DFT results

r²SCAN+rVV10 predicts that a Ge-for-Bi substitution in rhombohedral Bi2Se3 has a shortest Ge–Se bond length, q = +1 of 2.40 Å, a displacement of Ge from the lattice site in charge state +1 of 0.70 Å, a shortest Ge–Se bond length, q = -1 of 2.68 Å and a displacement of Ge from the lattice site in charge state -1 of 0.02 Å.
r²SCAN gives a Ge-for-Zn substitution in ordered Mg0.25Zn0.75Se [P-43m, no. 215] (an ordered alloy) a shortest Ge–Se bond length, q = +2 of 2.39 Å and a displacement of Ge from the lattice site in charge state +2 of 0.02 Å.
DD-RSH-CAM predicts that a Ge-for-Mg substitution in ordered Mg0.5Zn0.5Se [P-4m2, no. 115] (an ordered alloy) has a shortest Ge–Se bond length, q = +2 of 2.37 Å, a displacement of Ge from the lattice site in charge state +2 of 0.01 Å, a shortest Ge–Se bond length, q = 0 of 2.68 Å and a displacement of Ge from the lattice site in charge state 0 of 0.03 Å.